AgCd2InS4 (Cmmm)
functional: r²SCAN+rVV10
shear modulus: 32 GPa
Young's modulus: 85 GPa

Be<sub>2</sub>ZnSe<sub>3</sub> (Pna2<sub>1</sub>)
functional: r²SCAN+rVV10
net moment: 0.00 μB/atom

double perovskite RuGdBa<sub>2</sub>O<sub>6</sub>
functional: DFT-r2SCAN
net moment: 0.00 μB/atom

BeHgO<sub>2</sub> (P1)
functional: r²SCAN+rVV10
energy of formation: -1.68 eV/atom

NiCrC (Pbcm)
functional: DFT-r2SCAN
energy of formation: 0.10 eV/atom

BiPt<sub>3</sub>IrHfSc<sub>3</sub>Sb<sub>3</sub> (R3m)
functional: DFT-PBEsol
calculated band gap: 0.61 eV

AlZnIrHf (F-43m)
functional: DFT-r2SCAN
calculated least direct gap: 0.91 eV

V<sub>2</sub>Ga<sub>2</sub>S<sub>5</sub> (P-3m1)
functional: DFT-r2SCAN
energy of formation: -1.03 eV/atom

MoHfCuS<sub>4</sub> (Imma)
functional: DFT-r2SCAN
bulk modulus: 93 GPa

TiFe<sub>2</sub>K<sub>2</sub>O<sub>6</sub> (C222<sub>1</sub>), couplings: orders-hse06, transition: Néel, kelvin: 300
functional: UppASD on a fit to orders in HSE06
frequency of the highest magnons at 300 K: 27.1 THz
width of the highest magnons' line at 300 K: 2.0 THz
Néel temperature that the spin dynamics takes: 590 K

VZr<sub>2</sub>SrN<sub>5</sub> (P2<sub>1</sub>/m)
functional: DFT-r2SCAN
remark: the magnetic order is undecided
largest atomic moment: 0.16 μB
magnetisation: 0.00 T
size of the spin polarisation at Fermi level: 0.00 %
lead of parallel spins over the best other order: -1 meV per magnetic atom

Ni<sub>13</sub>Ca<sub>7</sub> (P-6m2)
functional: DFT-r2SCAN
density: 5.49 g/cm³
energy above competing phases: 23 meV/atom
cohesive energy: 3.85 eV/atom
states at Fermi level: 0.59 per eV per atom